First-principles data

Cl solute at the (11-22)[1-100] symmetrical tilt grain boundary in hcp Ru, 0.95 nm² per solute atom / DFT-r2SCAN (remark: only its sign was checked against measurements; the host has moments that may be an artifact) / Δ(2γ_int) per solute atom in the Rice-Wang model, solute in the as-cleaved position (negative = embrittling) -4.89 eV / Δ(2γ_int), solute left at its as-cleaved site -0.83 J/m2
amorphous Al2O3 with 7.2×10¹⁴ OH/cm², pentanenitrile adsorbed, supercell area of 1.11 nm² / ωB97M-V//r2SCAN+rVV10 (remark: not checked against measurements; one patch of a glass that a learned potential made; the slab has a lower form) / molecular adsorption energy, E(surface + molecule) − E(surface) − E(molecule) -1.19 eV